Simulation summary

## reduced-density amorphous InGaZnO$_{4}$ (ρ = 5.24 g cm⁻³), In atom (bonded to 4 O at 2.04 to 2.28 Å), no defects, quench #2
r2SCAN meta-GGA results
remark: such values missed their lab check, which had only other elements; a learned potential made the glass
¹¹⁵In quadrupolar coupling constant C_Q: -425 MHz
EFG asymmetry parameter η: 0.48